Computed values

Within r²SCAN+rVV10, the reaction AsH2* + H* → AsH* + H2(g) (elimination from an adsorbed fragment; the group's H leaves with the other site's H, and its As atom bonds to that site) at two bonded surface atoms (Al-AsH2 and As-H) on otherwise bare AlAs(110) (1.36 nm² slab cell) (remark: not checked against measurements) is found to have a ΔE_rxn (separated products) of 0.49 eV.
Within HSE06, Cl on O's site next to Cl on O's site in alpha-Al2O3 (R-3c) (in its lowest form at each charge) (remark: not checked against measurements) is found to have a relaxation volume ΔV_rel of the 0 charge state of 31.9 Å3, a slope of the defect formation energy versus biaxial strain in the (001) plane (tensile positive) for charge state 0 of -890 meV/%, a strain derivative of the defect formation energy for uniaxial stress along [100] (tensile strain positive), charge state 0, minimum over defect orientations of -336 meV/% and a strain derivative of the defect formation energy for uniaxial stress along [100] (tensile strain positive), charge state 0, maximum over defect orientations of -288 meV/%.